ZrTiCu2 [P4mm], +1% biaxial strain in the (001) plane, other dimensions held / DFT (PBEsol) (remark: doubtful) / density of states within about 0.4 eV of the Fermi level 1.116 states/eV per atom / largest spin moment on one atom 0.741 μB
PdCl₂ [No. 58], constrained to the CrCl₂ lattice / DFT (PBE) / density of states within about 0.4 eV of the Fermi level 0.471 states/eV per atom
Ge₃Si₅C₅Sn₃ [No. 160] / DFT (PBEsol) / density of states within about 0.4 eV of the Fermi level 0.117 states/eV per atom
Nb₃WSi₈ [No. 71] / DFT (PBE) / density of states within about 0.4 eV of the Fermi level 0.284 states/eV per atom
Ba₃Zr₂NbO₉ [No. 123] / DFT (PBEsol) (remark: doubtful) / density of states within about 0.4 eV of the Fermi level 0.152 states/eV per atom
AgAu₃C₈ [No. 38], constrained to the AgAu₃O₈ lattice / DFT (LDA) / density of states within about 0.4 eV of the Fermi level 0.454 states/eV per atom
Bi₂TaNb₃Ge₄Sb₂ [No. 107] / WC / density of states within about 0.4 eV of the Fermi level 0.318 states/eV per atom
Si₂C [No. 156], external pressure of 6 GPa / DFT (LDA) / density of states within about 0.4 eV of the Fermi level 0.149 states/eV per atom
LaPt₂B [No. 180], (0001) biaxial strain, ε = +4.5% / DFT (PBEsol) / density of states within about 0.4 eV of the Fermi level 0.386 states/eV per atom
Fe5Co4Pt2Ni3 [P4mm], -3% uniaxial strain along [001] / DFT (PBE) / density of states within about 0.4 eV of the Fermi level 0.974 states/eV per atom / spin polarisation near the Fermi level -57.53 % / largest spin moment on one atom 2.802 μB / energy relative to the unstrained cell 2.896 meV/atom / uniaxial stress, positive in tension -2.522 GPa
Fe₂CoPt [No. 25], (001) biaxial strain, ε = +1.6% / DFT (PBE) / density of states within about 0.4 eV of the Fermi level 0.696 states/eV per atom / spin polarisation near the Fermi level -55.28 % / largest spin moment on one atom 2.898 μB
Bi [Fmmm] / PBE+D3 / density of states within about 0.4 eV of the Fermi level 0.577 states/eV per atom / highest zone-centre vibration of the computed cell 91.95 cm⁻¹